Computed values

According to HSE06, Ir on Ti's site in rutile TiO2 in P42/mnm (charge 0, spin 1/2, about C2h symmetry, nucleus: Ti with 6 O at 1.92 to 1.99 Å, 3.59 Å from the atom with the most spin, mean of 4 alike) (remark: not checked against measurements) has a quadrupole coupling eQVzz/h of ⁴⁷Ti of -18.2 MHz and a field-gradient asymmetry η of 0.39. At the B3LYP-D4/C-PCM level, the intermediate in the aqueous oxidation of the Si-Ge bond of SiH2(OH)-GeH3 (a cluster model of SiGe) by H2O2 with NH3 (3 further explicit waters, etchant at 1 mol/L, its parts already together, multistep oxidation; at this point: adduct) shows a Si-Ge distance (bond to the leaving group) of 2.423 Å. At the HSE06 on r2SCAN+rVV10 geometries level, a free-standing (001) film of 6 cation layers cut from monoclinic (P21/c) ZrO2 (with 3 H2O taken up on each face per 27 Å² cell) (remark: not checked against measurements; sensitive to the arrangement of H; the k-mesh can miss a band edge) shows an ionisation energy (mean of both faces) of 6.93 eV and an electron affinity (mean of both faces) of 1.49 eV. According to PBEsol on rescaled r2SCAN geometries, cleavage fracture on a (100) plane decorated with Ru_Mo substitutional defects in molybdenum (Mo) in Im-3m, cubic (2.52 Ru per nm² or 1 per 4 primitive cells of the plane, neutral cell, cut between atomic planes 1.58 Å apart) (remark: the same calculation in r2SCAN missed its lab check; may be of another magnetic state) has a change in the relaxed work of separation per Ru atom (its segregation energy from the crystal to the new surface, negative if it embrittles) of -1.20 eV and a relative change in the relaxed work of separation (from the pure crystal's) of -6.9 %. According to transition-state theory on RPBE//r2SCAN+rVV10, the etch step (*O)SiF(CH3)2 + H2O(g) → *OH + SiF(CH3)2(OH)(g) (H2O breaking the last Si-O back bond) on α-cristobalite SiO₂(101) surface with 4.9 single silanols/nm² (1.63 nm² cell) (remark: r2SCAN+rVV10 missed its lab check on barriers) has a log10 of the rate of crossing the barrier in s⁻¹ (from the gas at 1 Torr, per free site, 25 °C) of -21.4, a log10 of the rate of crossing the barrier in s⁻¹ (from the gas at 1 Torr, per free site, 250 °C) of -11.5, a log10 of the rate of crossing the barrier in s⁻¹ (from the gas at 1 Torr, per free site, 600 °C) of -6.1 and a log10 of the rate constant of crossing the barrier in s⁻¹ (from the adsorbed state, 25 °C) of -13.2. At the r2SCAN-D4//ωB97X-D3(BJ) level, the reactant complex of the gas-phase abstraction Al(CH3CH(CH3)O)(CH3)2 + H → Al(CH3C(CH3)O)(CH3)2 + H2 (doublet) (remark: not checked against measurements) shows an enthalpy at 298 K relative to the separated reactants of -50.0 kJ/mol. According to PBEsol on HSE06 geometries, the As_Ge-V_Ge complex in germanium (Ge) (at the measured lattice, charge -2, spin 1/2, about Cs symmetry, nucleus: Ge with 4 Ge at 2.45 to 2.46 Å, 4.28 Å from the atom with the most spin, mean of 2 alike) (remark: probably depends on the cell's size; sensitive to the k-mesh; the isotropic part lacks core polarization) has an isotropic ⁷³Ge hyperfine coupling a of -3.96 MHz and an axial ⁷³Ge hyperfine coupling b (A∥ = a + 2b) of -1.11 MHz. At the r2SCAN on HSE06 geometries level, the Al_Hf-Al_Hf complex in hafnium oxide (HfO₂) in Pca2₁, orthorhombic (charge -1, spin 1/2, about C1 symmetry, nucleus: O with 1 Al at 2.03 Å, 2 Hf at 2.05 to 2.16 Å and 1 O at 2.23 Å, 2.23 Å from the atom with the most spin) (remark: this charge is never the stable one; the electron may be partly the host's own; in a test radical the isotropic part was over 25% off the all-electron value) shows an isotropic ¹⁷O hyperfine coupling a of -71.3 MHz and an axial ¹⁷O hyperfine coupling b (A∥ = a + 2b) of -41.7 MHz. At the HSE06 on r2SCAN geometries level, an O atom (bonded to 3 Ga; 3.81 Å from the defect) at an O vacancy holding two H (charge +2; as one H on metal and a hydroxyl; the missing O was bonded to 1 In and 2 Ga; nearest metals Ga at 1.8 Å, Ga at 1.9 Å, In at 2.3 Å, Ga at 3.1 Å and Ga at 3.3 Å) in amorphous In-Ga-O with In:Ga = 1:5 (remark: such values missed their lab check; a learned potential made the glass) shows a quadrupole coupling C_Q of ¹⁷O of 6.23 MHz. According to RPBE//rev-vdW-DF2, the dissociation step O₂(a) → 2 O(a) over Ir(211) with a Cp ligand density of 1.6 nm⁻² (1.82 nm² cell) (remark: any barrier to entering the layer is left out) has an energy of the transition state relative to the gas-phase reactant of -2.00 eV. At the r2SCAN+rVV10 on r2SCAN geometries level, the recoil ejection of TiO from the surface of initially bare TiN(100), then modified (N replaced by 2 O: 8.4 per nm²) (kick along the outward normal to the group TiO as a whole with ligands that it shared with its neighbours, which has 1 Ti-N, 3 Ti-O and 2 O-Ti bonds to the surface and whose Ti lies 2.55 Å below the highest atom, 0.71 nm² cell at 0 K) (remark: not checked against measurements) shows a frozen-atom removal energy (to take neutral TiO far away with every atom frozen) of 12.34 eV. According to HSE06 on r2SCAN geometries, an O atom (bonded to 2 In and 1 Ga at 1.84 to 2.32 Å) in amorphous 1:2:1 indium-gallium-zinc oxide (defect-free, quenched sample 6) (remark: such values missed their lab check; a learned potential made the glass) has a quadrupole coupling C_Q of ¹⁷O of 5.37 MHz.